intermediate in the aqueous cleavage of the Si-P bond of SiH2(OH)-PH2 (a cluster model of phosphorus-doped silicon) by HF2⁻ with NH4⁺, 3 further explicit waters, etchant at 1 mol/L, its parts already together, associative path; at this point: adduct / ωB97M-V/SMD//B3LYP-D4 / Wiberg bond index of the Si–P bond to the leaving group: 0.89 / IAO net charge q(Si) of the central atom: 1.06 e / leaving P atom charge (IAO): -0.21 e / Wiberg bond index of the newly formed Si–F bond: 0.36
intermediate in the aqueous cleavage of the Si-P bond of Si(OH)3-PH2 (a cluster model of phosphorus-doped silicon) by HF, 3 further explicit waters, etchant at 1 mol/L, associative path; at this point: adduct / ωB97M-V/SMD//B3LYP-D4 / Wiberg bond index of the Si–P bond to the leaving group: 0.86 / IAO net charge q(Si) of the central atom: 1.66 e / leaving P atom charge (IAO): -0.24 e / Wiberg bond index of the newly formed Si–F bond: 0.46